First-principles data

DFT (PBEsol) gives a 2D sheet of ReMo2S3Se3 (strained +1.5% along both in-plane axes) (remark: doubtful) a vacuum work function of 4.10 eV.

DFT (PBE) gives a 2D sheet of TaCrS4 (remark: not the ground state) a vacuum work function of 5.57 eV.

DFT (PBE) gives a 2D sheet of WSe2 a vacuum work function of 4.33 eV.

DFT (PBEsol) predicts that a sheet of NbSSe (remark: doubtful) has a vacuum work function of 5.85 eV.

r2SCAN meta-GGA predicts that a 2D sheet of HfSeTe (with the lattice vectors of MoSeTe) has a vacuum work function of 4.47 eV.

DFT (PBEsol) predicts that a 2D sheet of AgF2 has a vacuum work function of 7.02 eV.

rev-vdW-DF2 gives a 2D sheet of MoHfS4 (strained +2.25% along both in-plane axes) a vacuum work function of 6.40 eV.

DFT-LDA predicts that a 2D sheet of C (in-plane uniaxial ε = +0.5%, ⊥ shortest lattice translation) has a vacuum work function of 4.50 eV.

r2SCAN+rVV10 gives a 2D sheet of TiHfSe2Te2 (remark: doubtful) a vacuum work function of 4.99 eV.

DFT (PBE) predicts that a 2D sheet of MgSiS3 (remark: doubtful) has a vacuum work function of 4.88 eV.

DFT-LDA gives a 2D sheet of HfSTe (strained -0.5% along both in-plane axes) a vacuum work function of 5.00 eV.

DFT (PBEsol) gives a sheet of WHfSTe3 (remark: doubtful) a vacuum work function of 4.95 eV.

PW91 gives a 2D sheet of VMoS4 (ΔL/L0 = +1.6% along the in-plane direction orthogonal to a shortest lattice vector, other dimensions clamped) a vacuum work function of 5.95 eV.

DFT (PBE) gives a 2D sheet of LaLuTe6 (strained +1.5% along both in-plane axes) (remark: doubtful) a vacuum work function of 5.10 eV.

SCAN predicts that a sheet of ZrSnS2Se2 (remark: doubtful) has a vacuum work function of 6.21 eV.

HSEsol predicts that a 2D sheet of Si has a vacuum work function of 4.68 eV.